DFT results

With DFT-r2SCAN, we obtain for orthorhombic Sc2Ca2O5 (Cmcm, #63) a volume of 12 Å^3/atom.
Calculations on monoclinic Ta5CrN3 (Cm, #8) with DFT-r2SCAN yield a volume of 13 Å^3/atom.
With DFT-r2SCAN, we obtain for monoclinic Sn2CoMnY2 (P21/m, #11) a volume of 22 Å^3/atom.
Calculations on monoclinic ScAs3Se6 (P21/m, #11) with r²SCAN+rVV10 yield a volume of 25 Å^3/atom.